{"formula": "AuMn", "sg": "Pm-3m", "case": "neutral Mn-on-Au antisite, 32-atom cell", "xc": "r2SCAN", "average DOS within approximately ±0.4 eV of the Fermi level [states/eV per atom]": 0.486, "degree of spin polarisation around EF [%]": -8.57, "net spin magnetic moment per cell [Bohr magnetons]": 4.416, "largest local magnetic moment (spin contribution) [Bohr magnetons]": 4.109}
{"formula": "tetragonal lithium iron(III) oxide", "sg": "I4₁/amd", "case": "Co atom occupying a Fe lattice site (Co_Fe), 1 in 8", "xc": "PBEsol", "average DOS within approximately ±0.4 eV of the Fermi level [states/eV per atom]": 0.561, "degree of spin polarisation around EF [%]": -50.45, "net spin magnetic moment per cell [Bohr magnetons]": 22.02, "largest local magnetic moment (spin contribution) [Bohr magnetons]": 3.578}
{"formula": "trigonal NbMo₂CN₂", "sg": "P3m1", "case": "B atom occupying a C lattice site (B_C), 1 in 4", "xc": "PBE", "average DOS within approximately ±0.4 eV of the Fermi level [states/eV per atom]": 0.283}
{"formula": "tetragonal PdNi₂", "sg": "I4/mmm", "xc": "PBE", "average DOS within approximately ±0.4 eV of the Fermi level [states/eV per atom]": 1.484, "degree of spin polarisation around EF [%]": -64.53, "largest local magnetic moment (spin contribution) [Bohr magnetons]": 0.746}
{"formula": "CsCl-type ruthenium monosilicide", "sg": "Pm3̄m", "xc": "PBE+SOC", "remark": "doubtful", "average DOS within approximately ±0.4 eV of the Fermi level [states/eV per atom]": 0.152}
{"formula": "trigonal Ta₂NbC₃", "sg": "P3̄m1", "case": "Mo atom occupying a Ta lattice site (Mo_Ta), 1 in 8", "xc": "PBEsol", "average DOS within approximately ±0.4 eV of the Fermi level [states/eV per atom]": 0.331}
{"formula": "PtCuAl4", "sg": "I422", "case": "Si substituting for Al, 1 in 16", "xc": "PBE", "average DOS within approximately ±0.4 eV of the Fermi level [states/eV per atom]": 0.348}
{"formula": "orthorhombic WMo₂ReS₈", "sg": "Pmm2", "case": "P atom occupying a S lattice site (P_S) (next to 1 Mo and 2 W), 12.5% P", "xc": "optB88-vdW", "average DOS within approximately ±0.4 eV of the Fermi level [states/eV per atom]": 0.433}
{"formula": "rhombohedral ordered Cd₀.₆Zn₀.₄O", "sg": "R3̄m", "xc": "r2SCAN", "average DOS within approximately ±0.4 eV of the Fermi level [states/eV per atom]": 0.009}
{"formula": "ordered Mo₀.₅W₀.₅Te₂", "case": "sheet", "xc": "r2SCAN", "average DOS within approximately ±0.4 eV of the Fermi level [states/eV per atom]": 0.201}
{"formula": "hexagonal TiMoS₂Se₂", "sg": "P6̄m2", "xc": "PBE+D3(BJ)", "remark": "doubtful", "average DOS within approximately ±0.4 eV of the Fermi level [states/eV per atom]": 0.387}
{"formula": "TiSSe", "case": "As substituting for S in a sheet, 14.3% As", "xc": "PBE", "remark": "doubtful: the average over energy may be far from the value at the Fermi level itself, and can even change the other way", "average DOS within approximately ±0.4 eV of the Fermi level [states/eV per atom]": 0.243}
{"formula": "monoclinic ordered Sn₀.₂Si₀.₃Ge₀.₅", "sg": "Cm", "case": "neutral missing Ge atom (V_Ge) (site 5 of 5), 30-atom cell", "xc": "PBE", "average DOS within approximately ±0.4 eV of the Fermi level [states/eV per atom]": 0.243}
{"formula": "monoclinic LaIr₃", "sg": "C2/m", "case": "neutral C at an interstitial site (Cᵢ), 36-atom cell", "xc": "PBE", "average DOS within approximately ±0.4 eV of the Fermi level [states/eV per atom]": 0.831}
{"formula": "bcc Fe", "sg": "Im-3m", "xc": "r2SCAN", "average DOS within approximately ±0.4 eV of the Fermi level [states/eV per atom]": 0.709, "degree of spin polarisation around EF [%]": -55.54, "largest local magnetic moment (spin contribution) [Bohr magnetons]": 2.756, "experiment": "ordered moment 2.18 μB (for Fe, net of 3d and 4s parts, neutron diffraction)"}
{"formula": "rhombohedral ordered Sn₀.₂₅Ge₀.₁₂₅Si₀.₆₂₅", "sg": "R3m", "xc": "PBE", "average DOS within approximately ±0.4 eV of the Fermi level [states/eV per atom]": 0.051}